Simulation summary

r2SCAN run on La2PtAl3 (R-3m) finished: volume = 21.2 Å³/atom
PBEsol run on InAl2AsBi2 (P3m1) finished: volume = 30.6 Å³/atom
r2SCAN run on orthorhombic RuIr (Pmma, #51) finished: volume = 13.8 Å³/atom
PBEsol run on tetragonal InHf4N4 (I4/m, #87) finished: volume = 14.0 Å³/atom